## RuO₄* dissociation to RuO₃* + O* on NH/Ru(0001) with 7.9 NH species/nm², slab cell with a surface area of 1.02 nm²
harmonic transition-state theory on r2SCAN+rVV10//rev-vdW-DF2 results
remark: the same calculation in rev-vdW-DF2 missed its lab check on clean surfaces' barriers; the layer rearranges into a higher form than its reference, and a lower one may exist; an adsorbed state may be short-lived; may be too fast, as any rise to the separated fragments isn't counted
lg(k_fwd/s⁻¹) at 200 °C: 12.0
lg(k_fwd/s⁻¹) at 300 °C: 12.2
lg(k_fwd/s⁻¹) at 400 °C: 12.4